orthorhombic IrMoO5 [Amm2], Al substituting for Ir, 1 out of 4 by r²SCAN (remark: doubtful) → DOS within ~0.4 eV of EF 0.306 states/eV per atom
Zr2NiAu3Al2 [P3m1] by GGA-PBEsol → DOS within ~0.4 eV of EF 0.482 states/eV per atom
gamma TiAl, Rh substituting for Ti, with 25% rhodium by rSCAN → DOS within ~0.4 eV of EF 0.731 states/eV per atom
hexagonal Mn4AlSnC2 [P-6m2], neutral Al vacancy, 32-site supercell by GGA-PBEsol (remark: not the ground state) → DOS within ~0.4 eV of EF 0.740 states/eV per atom, degree of spin polarisation around EF -17.65 %, maximum local spin moment 1.864 Bohr magnetons